DFT results

crystal; theory; minimum adatom–Ti distance at the TS of the lowest-barrier hop [Å]; zTS − z_top(clean) for the lowest-barrier hop [Å]; absolute Hirshfeld spin moment of the adatom at the saddle point of the easiest hop [μ_B]
a single Ti adatom on Ti(0001) under 3% of biaxial tension; DFT (PBEsol); 2.51; 1.82; 1.05